Simulation summary

formula & symmetry & functional & result \\
\hline
ZnMnF4 & C2/c & r2SCAN+U & conduction-band effective mass at 6° from the a axis 0.47 m_0; electron effective mass along [010] 0.49 m_0; electron effective mass at 6° from c* 0.50 m_0 \\
monoclinic Nb1 O6 Pu1 Rb1 & #5 & HSE & computed minimum direct band gap 3.26 eV \\
trigonal Al1 Ge2 La1 Zn1 & #156 & r²SCAN & unscreened Drude ħω_p 1.65 eV; lowest-energy plasmon 14.16 eV; solar absorptance at zero transmittance 51 %; daylight transmission at 10 nm thickness 22 %; width of the energy range where the principal components of Re ε differ in sign 0.00 eV; ⟨ε$_{2}$^inter⟩ (800–2500 nm) 16 \\
orthorhombic Cl1 Cu1 H6 N1 O6 Se2 & #62 & r2SCAN shifted to the HSE06 gap & refractive index n (λ → ∞) 1.73; ion-clamped dielectric constant 2.98; n at 589 nm 1.75; static electronic birefringence 0.076; birefringence Δn at 589 nm 0.090; Abbe value 37 \\